According to DFT-PBE, a (11-20)-oriented rhombohedral GaBNP surface in R3m, No. 160 (slab thickness = 8.0 Å) has a calculated band gap of 0.85 eV.
According to DFT-PBE, a freestanding sheet of 1T-TaS2 (2-layer slab) has a calculated band gap of 0.00 eV.